Calculated properties

2H-Au, substitutional Cu dopant (Cu_Au), 1 in 36 / r2SCAN (remark: doubtful: the k-mesh, or the interpolation on it, may be too coarse) / a-axis lattice constant 2.877 Å / unit-cell edge length c 4.886 Å
TiRh2Co (C2/m) / AM05 / D(E) averaged from about 0.4 eV below to about 0.4 eV above EF 1.119 states/eV per atom / spin polarisation of the electronic states near the Fermi level -5.59 % / highest spin moment of any atom 0.189 μ_B
(001)-oriented KTiPSe5 surface (C2/m), 13.1 Å film / r2SCAN / ionization potential (IP) 5.8 eV
LaZr8 (I4/mmm) / PBEsol / single-crystal elastic constant C33 102.5 GPa / single-crystal elastic constant C44 46.55 GPa / Poisson's ratio νH in the Hill approximation 0.351 / longitudinal sound speed in the polycrystalline material 4.129 km s⁻¹ / polycrystalline transverse sound velocity 1.978 km s⁻¹ / Debye characteristic temperature from elastic data 232.5 K